Q: What does Stillinger-Weber (force field) give for tetragonal Hg4 S2 Se1 Te1 (space group I-42m, #121)?
A: The frequency of the lowest Γ-point optical mode (negative values denote imaginary frequencies) is 65.11 1/cm.

Q: What does HSE06 give for tetragonal Be1 Ge2 P4 Pb1 (space group I-4, #82)?
A: The formation energy from the elements is 0.08 eV per atom.